Calculations on Ni_5 on a bare (110)-oriented rutile TiO2 substrate (most stable of the structures adsorbed flat) with r2SCAN+rVV10 (remark: depends on the slab's thickness) yield a shortest intracluster Ni–Ni distance of 2.43 Å, a nearest-neighbor distance to a surface O atom of 1.96 Å, a Bader net charge on the supported cluster (positive = electron-deficient) of 1.23 e, a net Hirshfeld spin moment of the cluster of 0.0 μ_B and an adhesion energy relative to the free cluster frozen in its supported geometry (positive = bound) of 7.90 eV. Calculations on a 6-atom Ni cluster on hydroxylated monoclinic HfO2(-111), with 2.3 terminal OH and 2.3 bridging OH per nm² (lowest heaped or upright form) with r2SCAN+rVV10 yield a shortest intracluster Ni–Ni distance of 2.22 Å, a nearest-neighbor distance to a surface O atom of 1.87 Å, a Bader net charge on the supported cluster (positive = electron-deficient) of 0.28 e, a net Hirshfeld spin moment of the cluster of 4.2 μ_B and an adhesion energy relative to the free cluster frozen in its supported geometry (positive = bound) of 6.21 eV.